At the r2SCAN on HSE06 geometries level, a nearest-neighbor B_Al–V_Al pair in 2H-AlN (charge -1, spin 1, about C1 symmetry, nucleus: Al with 4 N at 1.87 to 1.93 Å, 4.55 Å from the atom with the most spin) shows a ²⁷Al nuclear quadrupole coupling constant (NQCC) of 5.92 MHz and a Voronoi atomic spin population ρ of -0.005 electrons. At the HSE level, a nearest-neighbor Ca_Al–H_i pair in α-Al2O3 (R-3c) (charge +2, spin 1, about C1 symmetry, nucleus: Al with 6 O at 1.80 to 2.19 Å, 2.19 Å from the atom with the most spin) shows a ²⁷Al nuclear quadrupole coupling constant (NQCC) of -6.65 MHz, an EFG asymmetry parameter η of 0.82, a Voronoi atomic spin population ρ of -0.006 electrons, a spin-up minus spin-down s occupation in the atom's PAW sphere of -0.003 electrons, a spin-up minus spin-down p occupation in the atom's PAW sphere of -0.004 electrons and an atomic d spin population ρd (PAW sphere) of -0.001 electrons.